First-principles data

formula, space group, system, lab value, theory, remark, result
gaseous C4F10, -, name: decafluorobutane, -, binary-encounter-Bethe (BEB) theory on Hartree-Fock orbitals with an ωB97M-V threshold, not checked against measurements; its ionization threshold is unsure, electron energy at which the ionization cross section peaks 130 eV
O2Zr, P42/nmc, "tetragonal structure, in shear on (010) along [100], other stresses relaxed", -, DFT (PBEsol), the same calculation in r2SCAN missed its lab check; in r2SCAN an instability sets in before the peak, ideal shear strength τ_max (first peak of true stress vs. strain) 24.1 GPa
amorphous 2:1:1 indium-gallium-zinc oxide, -, "random O atom, defect-free", -, r2SCAN with half a core hole, such values missed their lab check; a learned potential made the glass, "32-site average of the O K-shell photoabsorption threshold E_th (0.25 Mb crossing, 1 eV smearing, calibrated to the experimental ZnO peak position) 531.58 eV; onset energy E_onset of the O K absorption edge at 0.25 Mb (smallest of 32 site values, 1 eV broadening, calibrated against the measured ZnO peak) 530.72 eV; O K-edge XANES onset energy (maximum across 32 sites, 0.25 Mb cross-section criterion, 1 eV broadening, energy scale aligned with the measured ZnO peak) 532.59 eV; standard deviation (1σ) of the O K-edge absorption onset over 32 sites 0.45 eV; O K-edge XANES onset at 0.25 Mb (mean of the 4 sites with 2 In and 1 Ga nearest neighbours, broadened by 1 eV, energy scale aligned to the measured ZnO peak) 531.66 eV; onset energy E_onset of the O K absorption edge at 0.25 Mb (average of the 4 sites with a first coordination shell of 2 In, 1 Ga and 1 Zn, 1 eV broadening, calibrated against the measured ZnO peak) 531.74 eV"
amorphous InGaZnO4 (cooled at 270 K/ps), -, "O atom (bonded to 1 In and 2 Ga; 2.51 Å from the defect) at interstitial H (charge +1; as a hydroxyl; nearest metals Ga at 2.3 Å, In at 2.5 Å, Ga at 2.5 Å, Zn at 2.6 Å and Ga at 2.7 Å)", -, HSE06 on r2SCAN geometries, such values missed their lab check; a learned potential made the glass, C_Q (e²qQ/h) of ¹⁷O 5.74 MHz
gas-phase reaction AsCl2(NEt2) → AsCl2 + NEt2, -, -, -, ωB97M-V//PBE0-D3(BJ), not checked against measurements, bond dissociation enthalpy at 298 K 243.6 kJ/mol; Gibbs free energy of reaction at 298 K and 1 bar 187 kJ/mol; Gibbs free energy of reaction at 500 K and 1 bar 148 kJ/mol; Gibbs free energy of reaction at 700 K and 1 bar 109 kJ/mol
the gas-phase dissociation CH2SH⁻ → H2CS⁻ + H, -, parent molecule: sulfanylmethyl radical, -, ωB97M-V//ωB97X-D3(BJ), not checked against measurements, E_diss at 0 K 1.90 eV
gas-phase dissociative attachment (e + B(NH2)3 → NH2⁻ + B(NH2)2), -, -, -, r2SCAN-D4//ωB97X-D3(BJ), not checked against measurements, reaction threshold energy from thermochemistry at 0 K 4.48 eV
nonpolar o-phase (Pbcn) HfO2 (111) film with 5 layers of metal ions and vacuum on both sides, -, "indexed on a 4.9 × 5.7 × 5.2 Å cell, with 2 × (O replaced by NH) on each face per 48 Å² cell", -, PBEsol on r2SCAN+rVV10 geometries, not checked against measurements; it may have no barrier to the lower form; only metastable, "surface energy γ (mean of both faces, relative to the crystal and free NH3 and H2O at 0 K) 2.0 J m⁻²; ΔE vs. bulk m-phase (P21/c) and free NH3 and H2O at 0 K 739.3 meV per cation; energy of reaction of the bare film with NH3 to release H2O, per O replaced by NH (exothermic if negative) 0.972 eV"
AlI3 adsorbed on the Mo (111) facet, -, -, -, rev-vdW-DF2, -, ΔE_ZPE upon adsorption 0.01 eV; Bader charge on the adsorbate (net) -0.46 e; ΔΦ (after minus before adsorption) at one adsorbate per 1.2 nm² 0.28 eV; maximum harmonic vibrational wavenumber of the adsorbate 255 1/cm
"indium gallium oxide (amorphous, 3 In per 1 Ga)", -, "O atom (bonded to 2 In and 1 Ga; 2.66 Å from the defect) at an O vacancy holding two H (charge +2; as one H on metal and a hydroxyl; the missing O was bonded to 2 In and 2 Ga; nearest metals Ga at 2.0 Å, In at 2.2 Å, Ga at 2.2 Å, In at 2.7 Å and Ga at 3.4 Å)", -, DFT (r2SCAN), such values missed their lab check; a learned potential made the glass, C_Q (e²qQ/h) of ¹⁷O 3.97 MHz; EFG asymmetry parameter η 0.49
the aqueous oxidation of the Ge-H bond of Ge(GeH3)F2-H (a cluster model of germanium) by HO2⁻, -, "3 further explicit waters, etchant at 1 mol/L, multistep oxidation", -, LC-ωPBE-D3(BJ)/SMD//B3LYP-D4, this method missed its lab check; ωB97M-V's barriers for Ge and SiGe are far above those from measured etch rates, Gibbs energy of activation at 25 °C taken as the largest increase from the reactants or any preceding minimum on or off the reaction path 147.1 kJ/mol; lg(k/s⁻¹) per bond from Eyring theory at 25 °C and c(etchant) = 1 mol/L -13.0
clean Rh(111), -, "C atom (bonded to 2 H and 2 C) of intact adsorbed EtCOOH, coverage 1.01 per nm²", -, r2SCAN on r2SCAN+rVV10 geometries, -, C Bader charge (ground state) 0.11 e
Si2V, P6222, "(10-11) face, outer planes as cut: VSi/V/VSi/Si at depths of 0.0/0.6/1.1/1.7 Å", Si2V (P6222): work function = 3.2 eV (298 K), optB88-vdW//rev-vdW-DF2, not checked against measurements, work function φ 4.3 eV
the gas-phase reaction SiF(NMe2)3 → SiF(NMe2)2 + NMe2, -, -, -, CCSD(T)//PBE0-D3(BJ), not checked against measurements, bond dissociation enthalpy at 298 K 426.7 kJ/mol
"(2,4-dimethylpentadienyl)(ethylcyclopentadienyl)ruthenium adsorbed on Ru(0001), with a quarter layer of O in hcp hollows (2×2)", -, "coverage 0.99 per nm², intact", -, vdW-DF2, not checked against measurements, "electronic adsorption energy ΔE_ads, exothermic negative -1.02 eV"
gas-phase dissociative ionization e⁻ + YH(OEt)2 → YH(OEt) + OEt⁺ (rearranged) + 2 e⁻, -, -, -, ωB97M-V//ωB97X-D3(BJ), not checked against measurements, reaction threshold energy from thermochemistry at 0 K 11.20 eV
"Pbcn-phase HfO2 with Mg substituting 3.12% of the cations, compensated by O vacancies at 1.56% of O sites", -, "clamped to the polar phase's (111) plane at +3% biaxial strain, in its own lowest orientation, one quasi-random Hf31MgO63 cell", -, r2SCAN+rVV10, -, "cell volume normalised by the number of cation sites 36.08 Å3; σ_in-plane, mean (+ tensile, − compressive) 3.0 GPa"
rutile TiO2, P42/mnm, interstitial Al, -, DFT (r2SCAN), -, "shortest Al–O separation, defect charge +3 1.77 Å; shortest Al–O separation, defect charge +2 1.78 Å"
polar o-HfO2 co-doped on the cation sublattice with Si (3.12%) and Sn (3.12%), -, "stress-free, one quasi-random Hf30SiSnO64 cell, single domain, axis 1 the long one and 3 along the polarization as counted from fluorite", -, r2SCAN+rVV10, not checked against measurements, elastic stiffness coefficient c11 (Voigt notation) 324 GPa; elastic stiffness coefficient c22 (Voigt notation) 383 GPa; elastic stiffness coefficient c33 (Voigt notation) 394 GPa; elastic stiffness coefficient c23 (Voigt notation) 125 GPa; elastic stiffness coefficient c13 (Voigt notation) 88 GPa; elastic stiffness coefficient c12 (Voigt notation) 114 GPa
Ta(CH3)3Cl(ads) on TaSi2(10-12) with Si termination, -, -, -, optB88-vdW//rev-vdW-DF2, "the same calculation in rev-vdW-DF2 missed its lab check; some starts fell apart, so it may be short-lived", "energy of formation from Ta(s), CH4(g), HCl(g) and H2(g) 0.78 eV"
clean Cu(111), -, "surface Cu atom (bonded to 9 Cu, and to I of the adsorbate; level with the adsorbate-free surface's top heavy atom; one of 3 alike) beside adsorbed atomic I, coverage 1.14 per nm²", -, r2SCAN ΔSCF on r2SCAN+rVV10 geometries, "its lab check passed, but had no case like this", "Cu 2p3/2 binding energy (referenced to the Fermi level, calibrated to one measured line) 932.70 eV; copper 2p3/2 core-electron binding energy shift (ΔCEBE) from the same level in the substrate -0.11 eV; Cu 2p3/2 XPS shift due to initial-state effects, measured from the substrate's own peak -0.21 eV; final-state contribution to the Cu 2p3/2 core-level shift relative to the substrate peak 0.10 eV"
H-passivated Si(111) (initially one H per top-layer Si) with HF added at a coverage of 2.6 nm⁻², -, "recoil ejection of H from the surface, kick along the outward normal to the H atom, which has 1 H-Si bond to the surface and lies 1.44 Å below the highest atom, 1.15 nm² cell at 0 K", -, r2SCAN molecular dynamics, not checked against measurements, estimated outward translational energy of the desorbed H atom after a recoil of 3.88 eV 0.11 eV; estimated outward translational energy of the desorbed H atom after a recoil of 5.386 eV 1.67 eV
reaction 1/2 [RhCl3]2(g) + 3 SiH3Cl(g) → RhSi(s) + 2 SiHCl3(g) + 7/2 H2(g), -, -, -, rev-vdW-DF2, "this method missed its lab check, putting depositions too far uphill", electronic reaction energy ΔE_r -6.06 eV; Gibbs free energy of reaction at 200 °C and 1 bar partial pressure of each gas -6.93 eV; Gibbs free energy of reaction at 300 °C and 1 bar partial pressure of each gas -7.08 eV; Gibbs free energy of reaction at 400 °C and 1 bar partial pressure of each gas -7.24 eV
amorphous SiO2 with 4.1 OH per 100 Å² of surface, -, "reaction O-H* + Ru(chd)(CO)3 → O-Ru(CO)3(chd·H)* (Ru(chd)(CO)3 = tricarbonyl(1,3-cyclohexadiene)ruthenium) at a full inhibitor layer of bis(dimethylamino)dimethylsilane (bound by SiMe2(NMe2)2 + H* → SiC4H12N* + C2H7N; 2.1 per nm²), less one molecule per cell,, 1.45 nm² cell, gas at 10 Pa", -, transition-state theory on r2SCAN+rVV10, not checked against measurements; an unconfirmed saddle; one patch of a glass that a learned potential made; the reference layer relaxed to a lower form; the slab has a lower form; with estimated vibrations, log10 of the frequency factor for reaction of the adsorbed molecule in s⁻¹ at 250 °C 12.5; log10 of the rate constant from the adsorbed state in s⁻¹ at 250 °C 0.3